Q: What does ωB97X-D3(BJ) give for the gas-phase protolysis Nb(CH3O)5 + HI → Nb(CH3O)4I + CH3OH?
A: The Nb-I distance (new bond in the first product) is 2.74 Å, the Nb-I Mayer bond order (new bond in the first product) is 0.89, the Hirshfeld charge on the Nb in the first product is 0.90 e, the H-O distance (new bond in the second product) is 0.96 Å and the H-O Mayer bond order (new bond in the second product) is 0.98.